## bare Ni(111), ordered monolayer of the thiol C11H25NS (R-SH → RS* + ½ H2, R = 11-aminoundecyl)
r²SCAN+rVV10 on rev-vdW-DF2 geometries results
remark: this kind of calculation missed its lab check
most stable coverage by energy per molecule (among 3.85, 4.81 and 5.5): 5.50 molecules/nm²

## bare tetragonal SrTiO3(001), TiO2-ended, ordered monolayer of the amine C6H7N (R-NH2 → RNH2*, R = phenyl)
rev-vdW-DF2 results
remark: this kind of calculation missed its lab check; at one density or more, not every molecule is bonded to the surface
most stable coverage by energy per molecule (among 2.2, 3.3 and 4.95): 2.20 molecules/nm²